Q: What does r2SCAN give for NPtVZr$_2$ [#123]?
A: The total magnetic moment per atom is 0.00 μ_B/atom.

Task: estimate the r2SCAN shifted to the HSE06 gap result for Sr2YBiO6 [P21/c].
Answer: refractive index at 589 nm nearly normal to the ab plane 2.01, index of refraction along b at a wavelength of 589 nm 2.02 and index of refraction at 5° to the a-axis for a wavelength of 589 nm 2.03